Calculated properties

When tetragonal TlSe (lattice parameters and atomic positions from r2SCAN+rVV10) is calculated with G0W0 and the Wannier-Mott model, for the lowest exciton, which may be dark or indirect (remark: estimated for the indirect exciton, with the direct one at 1.31 eV, and with the binding by the Wannier–Mott model), the calculated optical gap is 0.69 eV. Experiment gives it a band gap of 0.73 eV (tetragonal, single crystal, indirect, optical absorption).